Simulation summary

Calculations on a Mn_V center in coulsonite (FeO₄V₂) (1 in 8) with HSE yield a total magnetization of the cell of 2 μ_B.
With GGA-PBEsol, we obtain for a Se_P center in OP₃S₄Sc₈ (R-3m) (1 in 6) an electronic density of states near the Fermi level (within about 0.4 eV) of 0.412 states/eV per atom.